First-principles data

VMnFe4 [F-43m], on the lattice of VMoFe4; SCAN (remark: doubtful); magnetic moment 1.91 μ_B/atom
TiMnO₃-II, -1.6% (0001) biaxial strain; PBEsol; magnetic moment 0.00 μ_B/atom
Zn₂VSe₄ [I-4, no. 82], +2.4% (001) biaxial strain; WC; magnetic moment 0.14 μ_B/atom
Pt10FeNi [P2/m]; HSE06 (remark: not the ground state); magnetic moment 0.71 μ_B/atom
Gd2Mn2O7 [C2/m], on the lattice of Gd2Ti2O7; HSE06; magnetic moment 1.82 μ_B/atom
TaRhCoPt [Pmmm], +0.5% uniaxial strain along [001]; PBEsol+SOC; magnetic moment 0.17 μ_B/atom
Co₃RuAg₆Cu₆ [Pm, no. 6], uniaxially strained by -0.5% along [100]; PBEsol; magnetic moment 0.33 μ_B/atom
C₁₂H₁₁Cl₃CoN₆ [P-1, no. 2], at 2 GPa; SCAN0; magnetic moment 0.09 μ_B/atom